| crystal | space group | theory | result | measured |
|---|---|---|---|---|
| Mn3O4 | I41/a | DFT-PBE | crystal density 4.89 g/cm³; ΔE vs. competing phases 19 meV/atom; cohesive energy of the solid 5.05 eV/atom | Mn3O4 (I41/amd): cohesive energy = 3226.6 kJ/mol (enthalpy of atomisation at 298 K); Mn3O4 (hausmannite, I41/amd): density = 4.856 g/cm³ (natural mineral, specific gravity) |
| orthorhombic Be₂OF₂ | #36 | r2SCAN+rVV10 | net magnetization 0.00 μ_B/atom | - |